When C12H18O4 (Cc, no. 9) is calculated with r²SCAN+rVV10 shifted to the HSE06 gap, the static index of refraction (electronic only) is 1.64, the electronic dielectric constant is 2.70, the refractive index n (λ = 589 nm) is 1.67, the long-wavelength Δn is 0.099, the Δn(589 nm) is 0.120 and the Abbe value is 35. When BaLaCuS3 (Pnma, no. 62) is calculated with r²SCAN+rVV10 shifted to the HSE06 gap, the static index of refraction (electronic only) is 2.43, the electronic dielectric constant is 5.92, the refractive index n (λ = 589 nm) is 2.60, the long-wavelength Δn is 0.089, the Δn(589 nm) is 0.092 and the photon energy at which the direct absorption coefficient reaches 1 μm⁻¹ is 2.50 eV. When BiAsSe3 (R3m) is calculated with r²SCAN shifted to the HSE06 gap+SOC, the static index of refraction (electronic only) is 5.02, the electronic dielectric constant is 25.2, the refractive index n (λ = 589 nm) is 5.90, the long-wavelength Δn is 0.463, the Δn(589 nm) is 0.431 and the photon energy at which the direct absorption coefficient reaches 1 μm⁻¹ is 0.59 eV. When NdPuZn2Sb2O2 (P4mm, no. 99) is calculated with r²SCAN shifted to the HSE06 gap, the static index of refraction (electronic only) is 3.53, the electronic dielectric constant is 12.5, the refractive index n (λ = 589 nm) is 3.83, the long-wavelength Δn is 0.080, the Δn(589 nm) is 0.078 and the photon energy at which the direct absorption coefficient reaches 1 μm⁻¹ is 0.78 eV.